First-principles data

r2SCAN on HSE06 geometries run on theta-alumina in #12, defect pair of an aluminum-site vacancy and a hafnium dopant on an aluminum site, charge -1, spin 1/2, on the Al site with 4 O at a mean 1.77 Å and the Al site with 6 O at a mean 1.93 Å, about Cs symmetry, nucleus: Al with 6 O at 1.84 to 1.97 Å, part of the defect, 3.48 Å from the atom with the most spin (remark: the isotropic part lacks core polarization) finished: isotropic ²⁷Al hyperfine coupling a = -0.66 MHz, axial ²⁷Al hyperfine coupling b (A∥ = a + 2b) = 0.45 MHz